- scandium bismuth oxide (ScBi3O6) (P-3m1): AM05 conduction-band effective mass 0.56 m₀
- potassium chromium oxide (K2CrO4) (Cmcm), on the lattice of Ag2CrO4: GGA-PBE calculated bandgap 2.85 eV
- rubidium titanium selenide (Rb4TiSe4) (P-43m): HSE calculated bandgap 3.21 eV
- zirconium hafnium titanium oxide (Zr2HfTiO8) (Immm), -0.8% biaxial strain in the (001) plane: PET-MAD-S 1.6+D3(BJ) (machine-learned potential) cell volume per atom 11.9 A^3/atom
- Pd3Li intermetallic (Pm-3m): GGA-PBE cell volume per atom 14.6 A^3/atom
- In6PAs5 (Pm): PBE+D4 formation energy per atom -0.18 eV per atom
- indium sulfide (InS), 2D sheet, +1.5% uniaxial strain in its plane, at right angles to a shortest lattice vector, other dimensions held: GGA-PBE ionization potential (IP) 6.29 eV
- Li2Ni3Ga intermetallic (R-3m): PET-OMat-S (machine-learned potential) cell volume per atom 13.1 A^3/atom
- manganese cobalt germanide (MnCoGe) (P63/mmc): GGA-PBEsol magnetization M 0.93 Bohr magnetons per atom; vs measured: saturation moment per atom 0.92 μB (Ni2In type)
- CuPt-type GaInAs2: MACE-MPA-0 (machine-learned potential) structural energy difference relative to the P3m1 form 5.48 meV atom⁻¹
- cobalt platinum lead germanide (Co2Pt2PbGe) (P-6m2): GGA-PBEsol D_calc 14.21 g/cm^3, average nearest-neighbour interatomic distance 2.523 Å, a-axis lattice constant 4.410 Å, c-axis lattice parameter 5.465 Å, average of the 11 shortest interatomic distances from the Pb site 2.802 Å
- hafnium zirconium oxide (HfZrO4) (P21/c): GGA-PBEsol cell volume per atom 12.5 A^3/atom
- β-Ge3N4 (P63/m), +1.5% uniaxial strain along [1-100]: GGA-PBEsol strain-induced change in total energy 1.798 meV atom⁻¹, σ (uniaxial, tension positive) 3.196 GPa
- lithium lead iodide (LiPbI3) (Pm-3m): GGA-PBE (remark: without LO-TO splitting) top zone-centre optical mode 71 cm-1
- InGaNAs (R3m), at 2 GPa: r2SCAN+rVV10 cell volume per atom 17.4 A^3/atom
- cesium molybdenum lithium fluoride (Cs2MoLiF6) (Fm-3m): GGA-PBE magnetization M 0.30 Bohr magnetons per atom